Calculated properties

Q: What does transition-state theory on r2SCAN+rVV10 give for a single Zn adatom at an A step (with a square microfacet) of Re(0001) (remark: this method missed its lab check on barriers)?
A: The per-path rate constant for adatom hopping on the terrace at 25 °C is 1.5e+10 s⁻¹ and the per-path rate constant for adatom hopping on the terrace at 100 °C is 4e+10 s⁻¹.

Task: estimate the r2SCAN-D4//rev-vdW-DF2 result for gaseous Mg2(C9H20NSi)4 in the saturated vapor over solid Mg2(C9H20NSi)4 (C9H20NSi has SMILES C[Si](C)(C)[N-]C1CCCCC1) (P-1 molecular crystal with 1 formula unit in the primitive unit cell) (remark: the same calculation in rev-vdW-DF2 missed its lab check on differences between like compounds; melting and decomposition are ignored; this method overstates metal-organics' vapor pressures, on average over tenfold; a very soft mode may overstate the entropy and pressure).
Answer: amount fraction at the temperature at which the equilibrium vapour pressure is 1 Torr 0.32

Q: What does ωB97M-V/SMD//B3LYP-D4 give for the aqueous cleavage of the Si-O bond of Si-OH at a bridgehead of the cage Si(OSiH2O)3SiH (a cluster model of SiO2) by OH⁻ (plus 3 explicit H2O, etchant conc. 1 M, proceeding associatively) (remark: this method missed its lab check)?
A: The ΔG‡ at 25 °C (maximum rise in G from the reactants or any prior minimum) is 69.5 kJ/mol, the per-bond log10 TST rate (rate in s⁻¹) for 1 M etchant at T = 25 °C is 0.6 and the decimal logarithm of the second-order Eyring rate coefficient per bond in dm³ mol⁻¹ s⁻¹ at 25 °C and infinite dilution is 3.7.

Task: estimate the rev-vdW-DF2 result for the band of the antisymmetric deformation of CH3 bonded to three Ru (2 modes per cell) at the reacting site after the step SiMe3* → SiMe2* + Me* (earlier: SiMe3(NMe2) dissociates at its bond to NMe2) on bare Ru(0001) surface (simulation cell of 1.0 nm²) (remark: such values missed their lab check in r2SCAN+rVV10; the product may have lower forms).
Answer: harmonic vibrational frequency (intensity-weighted average) 1275 cm-1

Q: What does transition-state theory with Eckart tunneling on PW6B95-D3(BJ)//ωB97X-D3(BJ) give for the gas-phase protolysis SiH(CH3)3 + HBr → SiHBr(CH3)2 + CH4 (remark: the same calculation in ωB97M-V missed its lab check on rates)?
A: The base-10 logarithm of the limiting high-pressure rate constant k_∞ in cm³ molecule⁻¹ s⁻¹ at 100 °C is -31.8, the base-10 logarithm of the limiting high-pressure rate constant k_∞ in cm³ molecule⁻¹ s⁻¹ at 200 °C is -27.9, the base-10 logarithm of the limiting high-pressure rate constant k_∞ in cm³ molecule⁻¹ s⁻¹ at 300 °C is -25.2 and the base-10 logarithm of the limiting high-pressure rate constant k_∞ in cm³ molecule⁻¹ s⁻¹ at 400 °C is -23.4.

Q: What does r2SCAN+rVV10 give for Ca-doped polar orthorhombic Hf0.5Zr0.5O2 (Pca2₁) with Ca on 6.25% of cation sites and charge-compensating vacancies on 3.12% of O sites (in-plane cell vectors of the polar phase's (001) plane scaled by +2% biaxial strain, own orientation of lowest energy, one special quasi-random Hf15Zr15Ca2O62 cell)?
A: The effective coordination number of Ca is 5.9, the average bond length of Ca is 2.323 Å, the effective coordination number of Hf is 6.5, the average bond length of Hf is 2.132 Å, the effective coordination number of Zr is 6.4 and the average bond length of Zr is 2.144 Å.

Task: estimate the HSE06 on r2SCAN geometries result for an O atom (bonded to 2 In and 1 Ga; 3.35 Å from the defect) at an O vacancy (charge +2; the missing O was bonded to 1 In and 2 Ga; nearest metals Ga at 1.9 Å, Ga at 2.3 Å, In at 2.5 Å, In at 3.0 Å and Ga at 3.2 Å) in amorphous In-Ga-Zn oxide (In:Ga:Zn = 2:3:1) (remark: such values missed their lab check; a learned potential made the glass).
Answer: electric quadrupole coupling constant C_Q of the O-17 nucleus 4.32 MHz

Q: What does r2SCAN give for Si-substituted In2O3 (Ia-3, 1.56% of In atoms replaced, dopant density 4.8×10²⁰ cm⁻³) (ordered array of neutral impurities, 6 nearest-neighbor O, pure host's r2SCAN lattice, local symmetry -3, spin-orbit coupling neglected) (remark: not checked against measurements; another form is close in energy, and other methods may prefer it)?
A: The Fermi level position above the CBM is 0.845 eV.

Task: estimate the r2SCAN molecular dynamics result for the Se primary knock-on atom (PKA) in WSe2 (2H, PKA with 3 W neighbours, 150 atoms, T = 0 K, r2SCAN+rVV10 lattice, ≈3° from the reverse of one bond vector, 98° from the closest bond vector, θ_c = 133°, passing 2.3 Å from the Se atom 3.0 Å ahead, one run with E_PKA = 10.9 eV).
Answer: distance between the recoiling atom and its original site 7.4 fs into the recoil 0.38 Å, distance between the recoiling atom and its original site 9.65 fs into the recoil 0.49 Å, distance between the recoiling atom and its original site 14.29 fs into the recoil 0.71 Å, distance between the recoiling atom and its original site 19.17 fs into the recoil 0.93 Å, distance between the recoiling atom and its original site 27.08 fs into the recoil 1.27 Å and distance between the recoiling atom and its original site 42.52 fs into the recoil 1.82 Å

Q: What does r2SCAN+rVV10 on rev-vdW-DF2 geometries give for an ordered monolayer of the phosphonic acid C11H26NO3P (R-PO(OH)2 → RPO3H* + ½ H2, R = 11-aminoundecyl) on pristine Cu(100) (surface density 5.26 molecules per nm², 2 in each cell) (remark: not checked against measurements)?
A: The substrate work function before coating is 4.66 eV.

Task: estimate the HSE06 on r2SCAN geometries result for an In atom (with a share of the trapped electrons; neighbours O at 2.18, 2.22, 2.24 and 2.26 Å; nearest metal In at 2.94 Å; 1.61 Å from the defect) at an O vacancy (charge 0; the missing O was bonded to 3 In; nearest metals In at 1.6 Å, In at 1.8 Å, In at 2.3 Å, Ga at 3.6 Å and In at 3.8 Å) in amorphous indium-gallium oxide (3:1 In:Ga) (remark: such values missed their lab check, which had only other elements; a learned potential made the glass; the sign means little, as η is near 1).
Answer: indium-115 quadrupolar coupling C_Q -172 MHz and asymmetry η_Q of the quadrupole coupling tensor 0.89

Q: What does HSE06 give for a W(In) center in zincblende InP in F-43m, no. 216 (total magnetization (μB): 2 for q = +1, 1 for q = 0) (remark: such barriers missed their lab check, and real ones can be far lower)?
A: The classical electron capture barrier at charge +1 from the configuration coordinate diagram is 0.01 eV and the electron capture barrier from Marcus theory (initial charge state +1) is 0.01 eV.

Task: estimate the r2SCAN+rVV10 result for the reaction ZrBr4* → Zr vacancy + ZrBr4(g) at a top Zr atom (originally bonded to 6 F) on amorphous-state ZrF4 (cell area 1.39 nm²) (remark: not checked against measurements; a state may be metastable; one site of one small amorphous model).
Answer: desorption energy of the volatile etch product 1.19 eV

Q: What does HSE06 ΔSCF on r2SCAN geometries give for a Zn atom (neighbours O at 1.92, 1.94, 2.01 and 2.05 Å; nearest metal Zn at 2.90 Å) in amorphous indium gallium zinc oxide with an atomic ratio of In:Ga:Zn = 1:1:4 (defect-free quenched configuration #5) (remark: not checked against measurements; a learned potential made the glass)?
A: The ΔBE(Zn 2p) relative to the Zn mean in the defect-free film is -0.07 eV.

Q: What does LC-ωPBE-D3(BJ)/SMD//B3LYP-D4 give for the aqueous cleavage of the Si-O bond of Si(OH)2F-OSiH3 (a cluster model of SiO2) by H3PO4 (2 further explicit waters, etchant at 1 mol/L, associative path) (remark: this method missed its lab check; the change with temperature is unreliable)?
A: The per-bond log10 TST rate (rate in s⁻¹) for 1 M etchant at T = 80 °C is 3.7 and the per-bond log10 TST rate (rate in s⁻¹) for 1 M etchant at T = 160 °C is 3.4.

Q: What does r2SCAN give for the Be(Al)–S(N) center in w-AlN (charge +1, Cs symmetry, atom: the defect's Be, with 2 N and 1 S as neighbours)?
A: The ω_E (stiffest axis, all other atoms clamped) is 804 cm-1, the middle principal Einstein frequency of the atom with the rest of the lattice held fixed is 638 cm-1 and the single-atom vibrational frequency in the softest direction with all other atoms frozen is 382 cm-1.